formula	case	theory	remark	result
all-amorphous ZrO₂-on-Al₂O₃ stack	Zr atom (bonded to 5 O at 2.02 to 2.13 Å; 3.6 Å from the defect's centre; 0.8 Å into the amorphous ZrO2 from the interface) at an O vacancy (charge 0; 4.1 Å into the amorphous ZrO2 from the interface) in a stack	PBEsol ΔSCF on HSE06 geometries	atoms' shifts narrowly missed their lab check; one small model of the interface; includes a wider rearrangement of the stack	Zr 3d BE shift (reference: mean peak position inside the amorphous ZrO₂, defect absent) -0.42 eV; Zr 3d core-level shift in the initial-state approximation, relative to the average for atoms inside the amorphous ZrO₂ in the absence of the defect 0.12 eV; final-state term in ΔEB(Zr 3d), taking the interior mean of the defect-free amorphous ZrO₂ as zero -0.54 eV
monoclinic ZrO₂	nitrogen-lanthanum pair (NO–LaZr), charge 0, on the O site with 4 Zr at 2.15 to 2.27 Å, atom: Zr with 6 O at 2.02 to 2.35 Å and 1 N at 2.11 Å, 2.1 Å from the defect	r2SCAN ΔSCF	such values missed their lab check, which had only other elements	ΔBE(Zr 3d) vs. defect-free bulk -0.37 eV; initial-state contribution to the Zr 3d core-level shift relative to the perfect crystal -0.30 eV; final-state relaxation contribution to the Zr 3d BE shift from the perfect-lattice value -0.07 eV
o-phase Hf₀.₅Zr₀.₅O₂ with W(001) top and bottom electrodes and 6.0 added O per nm²	Zr atom (bonded to 7 O at 2.04 to 2.49 Å; 2.9 Å from the defect's centre; 2.4 Å into the orthorhombic Hf0.5Zr0.5O2 from the electrode's outer plane that the polarization points towards) at a W vacancy (in the electrode's outer plane that the polarization points towards) in a stack	r2SCAN ΔSCF	atoms' shifts narrowly missed their lab check; one small model of the interface; the stack has a lower, rebuilt form; includes a wider rearrangement of the stack; atoms move off their sites; without the defect, a final state screened by an electron from the metal, up to 1 eV under the poorly screened one; a final state screened by an electron from the metal, up to 1 eV under the poorly screened one	change in the same atom's Zr 3d binding energy on introducing the defect 0.76 eV
orthorhombic Hf0.5Zr0.5O2(100) on amorphous SiO2	Zr atom (bonded to 6 O at 2.04 to 2.30 Å and 1 Si at 2.76 Å; 2.1 Å from the defect's centre; 1.3 Å into the orthorhombic Hf0.5Zr0.5O2 from the interface) at an O vacancy (charge -2; 0.4 Å into the orthorhombic Hf0.5Zr0.5O2 from the interface) in a stack	PBEsol ΔSCF on HSE06 geometries	atoms' shifts narrowly missed their lab check; one small model of the interface; the alloy is an ordered stand-in	Zr 3d BE shift with respect to the mean line of pristine o-Hf₀.₅Zr₀.₅O₂ -1.43 eV; initial-state effect on the Zr 3d core-level shift relative to the mean Zr 3d line of defect-free orthorhombic Hf₀.₅Zr₀.₅O₂ -0.96 eV; Zr 3d core-level shift due to final-state effects, taking as reference the mean line inside the defect-free orthorhombic Hf₀.₅Zr₀.₅O₂ film -0.47 eV